Simulation summary

Sc3Pd2PtSn3 (P-6)
functional: PET-OMAD-S (machine-learned potential)
remark: doubtful: the cell and its end members may not have kept one structure
mixing energy relative to ScPtSn and ScPdSn in the P-62m structure: -10.07 meV/atom